Computed values

Within r2SCAN+rVV10, CsCl-type cesium iodide (space group Pm-3m) is found to have an average QTAIM charge of Cs of 0.81 e and an average QTAIM charge of I of -0.81 e.